## La2RuAg in P21/m
PET-OMat-S (machine-learned potential) results
elastic Debye temperature θD: 150.2 K

## Al3Co2Cu in P4/mmm, No. 123
HISS results
remark: without LO-TO splitting
ω_max(Γ): 425 cm⁻¹